HSE predicts that a (100) film of Zr2Sn (about 8 Å thick) has a density of states within about 0.2 eV of the Fermi level of 0.945 states/eV per atom.

optB86b-vdW gives nickel metaborate (NiB2O4) in C2/c, no. 15 (remark: not the ground state) a theoretical gap between filled and empty levels of 1.025 eV.

GGA-PBEsol predicts that Nb on the Al site in aluminum nitride (AlN) (1 out of 24) has a net spin moment of the cell of 2 μB.

r²SCAN gives a neutral Nb antisite on the W site (next to 2 Nb and 6 Ta) in Ta2NbW3 in Cmmm, no. 65 (supercell of 36 atoms) a mean outward shift of the defect site's first shell of neighbours of 0.022 Å and a largest shift of a host atom of 0.026 Å.

SOGGA predicts that CaIrFeGe2(100) in I-4m2, no. 119 (film 6.1 angstroms in thickness) (remark: doubtful: it includes the strain energy of another functional's geometry) has a surface energy of 1.7 J/m2.

r²SCAN gives Ba2Ca2Cd2AsPBi2 in Cm, no. 8 a mean electron mass of 0.14 m_e.

optB88-vdW gives HfPt4S4Se6 in Cm, no. 8 a hole mass (harmonic mean over directions) of 0.784 m_e.

r2SCAN+D3(BJ)-ATM predicts that Cl on the S site (next to 2 In and 1 Sc) in ScInS3 in Cc, no. 9 (1 out of 18) (remark: doubtful) has a net spin moment of the cell of 0.000 μB and a largest spin moment on one atom of 0.000 μB.

HSEsol gives a neutral Br antisite on the La site in La2GeBr2 in P-3m1, no. 164 (supercell of 35 atoms) a theoretical widest gap near the Fermi level of 0.482 eV and a theoretical gap between filled and empty levels of 0.482 eV.

HSE12s gives anatase titanium dioxide(101) (film 14.0 angstroms in thickness) a theoretical smallest direct gap of 4.845 eV. In the lab, bulk TiO2 (anatase, I41/amd) shows a smallest direct gap of 3.5 eV.

PBEsol+DMFT predicts that TiVMo6 in P4/mmm has a largest lasting moment of a d shell in the paramagnet of 0.061 μB and a largest instantaneous moment of a d shell of 1.822 μB.

GGA-PBEsol gives CsS3(010) in P-1, no. 2 (film 9.1 angstroms in thickness) a surface energy of 0.1 J/m2.

optB86b-vdW gives VSn2S6 in R-3, no. 148 (remark: doubtful: it includes the strain energy of another functional's geometry) an energy of formation of -0.6 eV/atom.

GGA-PBEsol gives the (100) surface of Zr2Sb in I4/mmm (10.2 Å film) a density of states within about 0.2 eV of the Fermi level of 1.057 states/eV per atom.

r2SCAN+SOC gives a neutral Y interstitial in Y2Pt3CuGa4 in P-4m2, no. 115 (30-atom supercell, elemental reference states) (remark: doubtful: it includes the strain energy of another functional's geometry) a defect formation energy of 1.5 eV.

HSE predicts that Mg2Pb3S3Se2(11-20) in R-3m, no. 166 (film 6.0 angstroms in thickness) has a theoretical band gap of 0.8 eV.